Computed values

the reaction Al(CH3)2Cl2* + NiCl* → Al(CH3)Cl2* + Ni(CH3)Cl* on Al-terminated Ni2Al3(10-11) by r2SCAN+rVV10//rev-vdW-DF2 (remark: this method puts whole depositions too far uphill) -> ΔrE for separately adsorbed species -0.46 eV
Al(CH₃)₂Cl* + CuI* → Al(CH₃)₂ClI* + Cu* step on the (001) facet of the η2 phase of CuAl with Al/Cu termination, Miller indices referred to axes b < c < a by RPBE//rev-vdW-DF2 (remark: this method puts whole depositions too far uphill) -> ΔrE for separately adsorbed species 0.56 eV